Computed values

interstitial H near the SiO2/Si(001) interface, d = 0.6 Å from interface 1 into a-SiO2, bonding: 2 Si (q = +1), 1 Si (q = -1)
functional: HISS
remark: one site in one model; a metastable level in HSE06; its rebonding leaves an atom further out short of a bond; its depth differs with its charge; the same calculation in HSE06 missed its lab check
Fermi energy relative to the Si VBM at which charge states +1 and 0 are equally stable: 1.13 eV

bare (100) surface of ZrN, ordered monolayer of the carboxylic acid C7H6O2 (R-COOH → RCOO* + ½ H2, R = phenyl), grafting density 3.18 molecules/nm², 1 per simulation cell
functional: optB88-vdW on rev-vdW-DF2 geometries
remark: not checked against measurements
average reaction energy per adsorbate (uncoated surface and gas as reference, negative = favourable): -3.45 eV

Mg3CdTe4 (P-43m, #215), antimony at the tellurium position (Sb_Te), ordered phase of the alloy, optimal growth conditions for incorporation, chemical potentials of 0 eV (Sb) and -0.87 eV (Te) relative to their elemental references
functional: r2SCAN+rVV10 with HSE06 band edges
remark: the defect may not keep this charge in a larger cell; an unsure finite-size correction; not checked against measurements
defect formation energy of the +5 charge state for E_F at the valence band edge: 1.82 eV
defect formation energy of the +4 charge state for E_F at the valence band edge: 1.47 eV

stepped Ru(10-15) with one Ru atom at a depth of 0.8 Å replaced by Sc
functional: rev-vdW-DF2
remark: this method missed its lab check on pure metals
substitutional energy of Sc at the Ru site (μ_Sc and μ_Ru from the pure solids): -1.90 eV
solute segregation energy (zero at the corresponding site 3.9 Å deep, negative where this site is more stable): -1.35 eV

transition state of the gas-phase abstraction Ti(CH3CH(CH3)O)4 + CH3 → Ti(CH3CH(CH3)O)3(CH3C(CH3)O) + CH4, on the doublet potential energy surface
functional: ωB97X-D3(BJ)
r_C–H (breaking bond): 1.27 Å
Mayer bond order for the C-H bond being cleaved: 0.56
C···H separation in the nascent bond: 1.46 Å
Mayer bond order of the forming C-H bond: 0.47

gas-phase abstraction Sc(Me-amd)3 + H → Sc(CH3NC(CH2)NCH3)(Me-amd)2 + H2, Me-amd: N,N'-dimethylacetamidinate
functional: PW6B95-D3(BJ)//ωB97X-D3(BJ)
remark: the same calculation in ωB97M-V missed its lab check on transition metals' reaction enthalpies
enthalpy change from reactants to products at 298 K: -32.1 kJ/mol

gas-phase oxidative addition CuCp + SiH4 → CuH(SiH3)Cp
functional: transition-state theory with Eckart tunneling on CCSD(T)//ωB97X-D3(BJ)
remark: the same calculation in ωB97M-V missed its lab check on rates; a large T1 diagnostic; part of the path wasn't followed, so the barrier may be higher; needs a change of spin, so may be far slower; may be far slower at low pressure; a path in another spin may be far faster; its basis overbinds saddles with such heavy atoms, so the barrier is probably too low
log10 of the HPL rate coefficient (cm³ molecule⁻¹ s⁻¹) on the triplet PES at 100 °C: -40.8
log10 of the HPL rate coefficient (cm³ molecule⁻¹ s⁻¹) on the triplet PES at 200 °C: -34.5
log10 of the HPL rate coefficient (cm³ molecule⁻¹ s⁻¹) on the triplet PES at 300 °C: -30.4
log10 of the HPL rate coefficient (cm³ molecule⁻¹ s⁻¹) on the triplet PES at 400 °C: -27.4

cubic Y2O3 (Ia-3, #206), iron at the yttrium position (Fe_Y), charge 0, spin 5/2, on the Y site with 6 O at a mean 2.28 Å, about S6 symmetry, nucleus: Fe with 6 O at 2.12 to 2.13 Å, part of the defect and with the most spin
functional: r2SCAN on HSE06 geometries
Voronoi spin population of the atom: 4.213 electrons

SiHN(C(CH3)(NCH3))(CH3)(ads) → SiN(C(CH3)(NCH3))(CH3)(ads) + H(ads) on NiSi(010) with Ni/Si termination (axes b < a < c)
functional: optB88-vdW//rev-vdW-DF2
remark: not checked against measurements
reaction energy E_rxn, non-interacting separate adsorbates: -0.16 eV

hydroxylated α-Al2O3(0001) (15.3 bridging OH/nm²), band of the bend of OH bonded to two Al (the highest in wavenumber of 4 such; one mode per cell) at the reacting site after the step O-SiMe3* + AlMe3 → O-AlMe2* + SiMe4 (earlier: SiMe3(NMe2) binds at O-H and loses NMe2 as HNMe2), supercell cross-section 1.4 nm²
functional: rev-vdW-DF2
remark: such values missed their lab check in r2SCAN+rVV10; the product may have lower forms
harmonic vibrational wavenumber ν̃: 1007 1/cm

polar orthorhombic (Pca21) Hf0.5Zr0.5O2 with La on 6.25% of the cation sites, compensating vacancies on 1.56% of the O sites and uncompensated vacancies on 1.56% of the O sites, stress-free, one quasi-random Hf15Zr15La2O62 cell, uniform polarization reversal with oxygen crossing the cation planes, through Pbcm
functional: HSE06 on r2SCAN+rVV10 geometries
remark: not checked against measurements; an electronic state is unsure
ferroelectric switching barrier: 160.5 meV per formula unit

surface step SiI2N(CH3)2* → N(CH3)2* + SiI2* on molybdenum/silicon-terminated tetragonal MoSi2(110)
functional: harmonic transition-state theory on rev-vdW-DF2
remark: this method missed its lab check on barriers; an adsorbate has partly split; the barrier may be far too high, as the path may not begin at the reactant's lowest pose
log10 of the rate constant of the forward reaction in s⁻¹ at 200 °C: -0.4
log10 of the rate constant of the forward reaction in s⁻¹ at 300 °C: 1.9
log10 of the rate constant of the forward reaction in s⁻¹ at 400 °C: 3.4